compound & space group & case & method & remark & E$_f$ [eV] \\
\hline
CoCu$_6$Al & P4/mmm, no. 123 & neutral vacant Co site, 32-atom supercell, elemental reference states & PBEsol & - & 0.82 \\
cesium octahydrotriborate (CsB$_3$H$_8$) & Cmcm, no. 63 & neutral vacant B site (3-fold site), 72-atom supercell, elemental reference states & MS0 & doubtful: it includes the strain energy of another functional's geometry & 3.03 \\
PdGaO$_2$ & P6$_3$/mmc, no. 194 & neutral H interstitial, 32-atom supercell, elemental reference states & MS-PBEl & doubtful: it includes the strain energy of another functional's geometry & -0.06 \\
TaNb$_4$Ge$_3$ & C2/c, no. 15 & neutral Nb antisite on the Ta site, 32-atom supercell, elemental reference states & r2SCAN & - & -0.16 \\
GaAl$_6$P$_2$As$_5$ & Imm2, no. 44 & neutral interstitial Al, 28-atom supercell, elemental reference states & PBEsol & - & 2.67 \\
AgIn$_3$As$_2$Se$_2$ & P$\bar{4}$m2, no. 115 & neutral vacant As site, 32-atom supercell, elemental reference states & r2SCAN+D3(BJ)+SOC & - & 2.89 \\
BaZnGa2Al & I-4m2 & neutral Ba vacancy, 25-atom cell, from the pure elements & SOGGA & doubtful: it includes the strain energy of another functional's geometry & 3.76 \\
ordered PbS$_{0.5}$Te$_{0.5}$ & R$\bar{3}$m, no. 166 & neutral Pb antisite on the S site, 32-atom supercell, elemental reference states & MS-B86bl & doubtful: it includes the strain energy of another functional's geometry & 2.58 \\
InAu$_2$Bi & Pm, no. 6 & neutral interstitial Au, 24-atom supercell, elemental reference states & r2SCAN+rVV10 & - & 0.76 \\
Rb$_5$H$_3$Cl$_2$ & C2/m, no. 12 & neutral vacant Cl site, 30-atom supercell, elemental reference states & PET-OMat-S (machine-learned potential) & - & 4.58 \\
TiTaSn$_4$ & I4/mcm, no. 140 & neutral Sn antisite on the Ti site, 24-atom supercell, elemental reference states & MACE-MPA-0 (machine-learned potential) & - & 1.13 \\
Y$_8$As$_3$Te$_4$Se & R$\bar{3}$m, no. 166 & neutral interstitial Te, 32-atom supercell, elemental reference states & HSE06 & doubtful: it includes the strain energy of another functional's geometry & 2.60 \\
SrLa$_2$Ag$_2$Al$_7$ & C2/m, no. 12 & neutral H interstitial, 36-atom supercell, elemental reference states & vdW-DF-cx & doubtful: it includes the strain energy of another functional's geometry & -0.10 \\
Sr$_6$CSeCl$_6$ & P4/mmm, no. 123 & neutral vacant Cl site (site 1 of 3), 28-atom supercell, elemental reference states & PET-OMat-S (machine-learned potential) & - & 4.55 \\
ordered ScSe$_{0.25}$S$_{0.75}$ & Cmmm, no. 65 & neutral vacant Se site, 32-atom supercell, elemental reference states & r2SCAN+SOC & doubtful: it includes the strain energy of another functional's geometry & 3.82 \\
SrCa$_2$Cu$_2$ & Cc, no. 9 & neutral vacant Ca site (3-fold site), 30-atom supercell, elemental reference states & LDA & doubtful: it includes the strain energy of another functional's geometry & 1.87 \\
YRhPt & Imma & neutral Y vacancy, 36-atom cell, from the pure elements & r2SCAN+SOC & doubtful: it includes the strain energy of another functional's geometry & 2.09 \\
ordered Sn$_{0.2}$Ge$_{0.8}$S$_{0.4}$Se$_{0.6}$ & R3m, no. 160 & neutral vacant Ge site (site 1 of 4), 40-atom supercell, elemental reference states & PBEsol & - & 0.38 \\
MnPd$_5$Si & P4/mmm, no. 123 & neutral vacant Pd site (11-fold site), 28-atom supercell, elemental reference states & MACE-MPA-0 (machine-learned potential) & - & 1.58 \\
V$_6$MnIn & Pm$\bar{3}$, no. 200 & neutral vanadium antisite on the In site, 32-atom supercell, elemental reference states & PET-OMat-S (machine-learned potential) & - & -1.07 \\
BaAu$_2$AgGa & I$\bar{4}$m2, no. 119 & neutral vacant Ga site, 25-atom supercell, elemental reference states & r2SCAN+SOC & doubtful: it includes the strain energy of another functional's geometry & 0.84 \\
MgCdZn2O4 & Pmm2 & neutral O vacancy (next to 2 Mg and 2 Zn), 32-atom cell, from the pure elements & SevenNet-l3i5 (machine-learned potential) & - & 4.96 \\
InGa$_6$Sb$_7$ & P1, no. 1 & neutral vacant Sb site (site 1 of 7), 28-atom supercell, elemental reference states & vdW-DF3-opt2 & doubtful: it includes the strain energy of another functional's geometry & 2.29 \\
V$_2$PdCu & P4/mmm, no. 123 & neutral Pd antisite on the vanadium site, 32-atom supercell, elemental reference states & r2SCAN & - & -0.11 \\
ordered Sn$_{0.3125}$Ge$_{0.6875}$ & P1, no. 1 & neutral vacant Sn site (site 1 of 5), 48-atom supercell, Ge-rich conditions & PBEsol & - & 0.29 \\
copper(I) telluride (Cu$_2$Te) & C2/m, no. 12 & neutral vacant Cu site (11-fold site), 24-atom supercell, Te-rich conditions & r2SCAN+D3(BJ) & - & 0.14 \\
CaCu$_2$P$_2$ & P4/nmm, no. 129 & neutral vacant Cu site (4-fold site), 30-atom supercell, elemental reference states & r2SCAN-L & doubtful: it includes the strain energy of another functional's geometry & 0.79 \\
Hf$_2$TiGeO$_8$ & P2, no. 3 & neutral vacant Hf site (site 2 of 2), 36-atom supercell, elemental reference states & SCAN+rVV10 & doubtful: it includes the strain energy of another functional's geometry & 16.56 \\
TiTaCu$_2$Ge$_4$ & P4mm, no. 99 & neutral Ta antisite on the Cu site, 32-atom supercell, elemental reference states & AM05 & doubtful: it includes the strain energy of another functional's geometry & 1.41 \\
ordered YSc$_{1.5}$Al$_{0.5}$N$_3$ & Pm, no. 6 & neutral vacant Y site (site 1 of 2), 24-atom supercell, elemental reference states & HSE06 & doubtful: it includes the strain energy of another functional's geometry & 10.21 \\
ScRhZn4 & F-43m & neutral B interstitial, 24-atom cell, from the pure elements & LDA & - & 3.00 \\
Pd$_3$Se$_2$ & R32, no. 155 & neutral Pd antisite on the Se site, 45-atom supercell, Pd-rich conditions & r2SCAN+SOC & doubtful: it includes the strain energy of another functional's geometry & 1.89 \\